{"compound": "Sb substituting for Si at the Σ9 (221)[1-10] symmetric tilt grain boundary in fluorite CoSi2", "system": "substituting for Si 3.6 Å from the boundary plane, one solute atom per 1.27 nm²", "method": "r2SCAN", "remark": "not checked against measurements", "bulk-to-segregation-site energy difference for the solute, substitutional in bulk CoSi2 as reference (negative = exothermic segregation) [eV]": 0.23}